| crystal | symmetry | experiment | theory | result |
|---|---|---|---|---|
| CaBi2O4 | C2/c | - | r2SCAN meta-GGA | calculated density 7.01 g/cc; energy relative to the most stable decomposition products -13 meV atom⁻¹; E_coh per atom 4.45 eV per atom |
| indium monotelluride (InTe) | R3m, no. 160 | InTe (I4/mcm): density = 6.29 g/cm³ (298 K) | r2SCAN+rVV10 | calculated density 5.63 g/cc; energy relative to the most stable decomposition products -41 meV atom⁻¹; E_coh per atom 3.01 eV per atom |
| Cs4AgCdSnSb | Cm | - | r2SCAN+rVV10 | calculated density 4.82 g/cc; energy relative to the most stable decomposition products 24 meV atom⁻¹; E_coh per atom 2.13 eV per atom |
| B2 RhAl | Pm-3m | density = 8.1 g/cm³ (X-ray) | DFT (PBEsol) | calculated density 8.22 g/cc; energy relative to the most stable decomposition products -171 meV atom⁻¹; total DOS at the Fermi energy 0.23 per eV per atom |
| TaW3B4 | Imm2 | - | r2SCAN meta-GGA | calculated density 15.27 g/cc; energy relative to the most stable decomposition products 1 meV atom⁻¹; E_coh per atom 7.59 eV per atom; total DOS at the Fermi energy 0.30 per eV per atom |
| 2H-tungsten diselenide | P6₃/mmc, no. 194 | density = 9 g/cm³ (hexagonal) | optB86b-vdW | calculated density 9.01 g/cc; energy relative to the most stable decomposition products 8 meV atom⁻¹ |
| TlNpO4 | P21/c | - | r2SCAN meta-GGA | calculated density 8.27 g/cc; energy relative to the most stable decomposition products 36 meV atom⁻¹; E_coh per atom 5.22 eV per atom |
| normal spinel magnesium orthostannate | Fd3̄m, no. 227 | density = 4.74 g/cm³ | r2SCAN meta-GGA | calculated density 4.88 g/cc; energy relative to the most stable decomposition products 37 meV atom⁻¹; E_coh per atom 5.05 eV per atom |
| Y₅N₃S₂ | R3̄m, no. 166 | - | r2SCAN meta-GGA | calculated density 5.35 g/cc; energy relative to the most stable decomposition products 5 meV atom⁻¹; E_coh per atom 6.16 eV per atom; total DOS at the Fermi energy 0.24 per eV per atom |
| CaPd₃O₆ | Cmmm, no. 65 | - | r2SCAN meta-GGA | calculated density 6.50 g/cc; energy relative to the most stable decomposition products -42 meV atom⁻¹; E_coh per atom 4.30 eV per atom |
| HgIn | I4₁md, no. 109 | - | r2SCAN meta-GGA | calculated density 10.04 g/cc; energy relative to the most stable decomposition products 32 meV atom⁻¹; E_coh per atom 1.42 eV per atom; total DOS at the Fermi energy 0.41 per eV per atom |
| Ta₆Fe₇ μ phase | - | - | r2SCAN meta-GGA | calculated density 13.21 g/cc; energy relative to the most stable decomposition products -4 meV atom⁻¹; E_coh per atom 6.28 eV per atom; total DOS at the Fermi energy 0.78 per eV per atom |
| Li₂VO₂Cl | C2/m, no. 12 | - | r2SCAN+U | calculated density 3.38 g/cc; energy relative to the most stable decomposition products 133 meV atom⁻¹ |
| Hf₃Ni₃Bi₃Sb | R3c, no. 161 | - | r2SCAN+rVV10 | calculated density 12.55 g/cc; E_coh per atom 4.89 eV per atom |
| Ca₃LaSi₄ | Pmm2, no. 25 | - | r2SCAN meta-GGA | calculated density 3.19 g/cc; energy relative to the most stable decomposition products 12 meV atom⁻¹; E_coh per atom 4.27 eV per atom; total DOS at the Fermi energy 0.42 per eV per atom |
| CsCuGeTe3 | C2221 | - | r2SCAN+rVV10 | calculated density 5.27 g/cc; energy relative to the most stable decomposition products 44 meV atom⁻¹; E_coh per atom 3.17 eV per atom |
| Cs₃CuO₃ | P2₁/c, no. 14 | - | r2SCAN+U | calculated density 5.35 g/cc; energy relative to the most stable decomposition products 58 meV atom⁻¹ |
| anti-La2O3-type magnesium nitride | - | Mg3N2 (Ia-3): cohesive energy = 442.96 kcal/mol (enthalpy of atomisation at 298.15 K); Mg3N2 (Mn2O3 type, Ia-3): density = 2.712 g/cm³ | r2SCAN meta-GGA | calculated density 2.93 g/cc; energy relative to the most stable decomposition products 133 meV atom⁻¹; E_coh per atom 3.73 eV per atom |
| Li₂CaYPd₂SnSb | P4̄m2, no. 115 | - | r2SCAN+rVV10 | calculated density 6.54 g/cc; E_coh per atom 3.97 eV per atom |
| AgTe₂ | P3̄m1, no. 164 | - | rev-vdW-DF2 | calculated density 7.57 g/cc; energy relative to the most stable decomposition products 22 meV atom⁻¹; total DOS at the Fermi energy 0.50 per eV per atom |
| Ca₂SnGeTe₄ | Cm, no. 8 | - | r2SCAN+rVV10 | calculated density 5.16 g/cc; energy relative to the most stable decomposition products 29 meV atom⁻¹; E_coh per atom 3.77 eV per atom |
| CuVO2 | C2/m | - | r2SCAN+U | calculated density 5.38 g/cc; energy relative to the most stable decomposition products 49 meV atom⁻¹ |
| MnAl3N4 | P-43m | - | r2SCAN meta-GGA | calculated density 3.70 g/cc; energy relative to the most stable decomposition products 164 meV atom⁻¹; E_coh per atom 5.35 eV per atom; total DOS at the Fermi energy 0.39 per eV per atom |
| tungsten(III) chloride (WCl₃) | P6₃/mcm, no. 193 | - | r2SCAN+U+rVV10 | calculated density 4.77 g/cc; energy relative to the most stable decomposition products 39 meV atom⁻¹ |
| RaCa2Sn3Te3O18 | P312 | - | r2SCAN meta-GGA | calculated density 5.69 g/cc; energy relative to the most stable decomposition products 0 meV atom⁻¹; E_coh per atom 4.65 eV per atom |
| ScBe₆C₄ | R3̄m, no. 166 | - | r2SCAN meta-GGA | calculated density 2.84 g/cc; energy relative to the most stable decomposition products 49 meV atom⁻¹; E_coh per atom 5.52 eV per atom; total DOS at the Fermi energy 0.17 per eV per atom |
| Zn2SnP2Te | I-4m2 | - | r2SCAN+rVV10 | calculated density 5.04 g/cc; energy relative to the most stable decomposition products 16 meV atom⁻¹; E_coh per atom 3.08 eV per atom |
| L21 ScAg₂In | - | - | r2SCAN meta-GGA | calculated density 8.15 g/cc; energy relative to the most stable decomposition products -34 meV atom⁻¹; E_coh per atom 3.38 eV per atom; total DOS at the Fermi energy 0.38 per eV per atom |
| LaGe5 | Immm | - | DFT (PBEsol) | calculated density 6.79 g/cc; energy relative to the most stable decomposition products 16 meV atom⁻¹; total DOS at the Fermi energy 0.46 per eV per atom |
| Cu2Ta4O11 | C2/c | - | r2SCAN+U | calculated density 8.16 g/cc; energy relative to the most stable decomposition products 24 meV atom⁻¹ |
| LaBiMgSiO₆ | P2₁, no. 4 | - | r2SCAN meta-GGA | calculated density 7.37 g/cc; energy relative to the most stable decomposition products 85 meV atom⁻¹; E_coh per atom 5.72 eV per atom |
| CuAgAsP3 | P21 | - | r2SCAN+rVV10 | calculated density 5.18 g/cc; energy relative to the most stable decomposition products 62 meV atom⁻¹; E_coh per atom 3.54 eV per atom |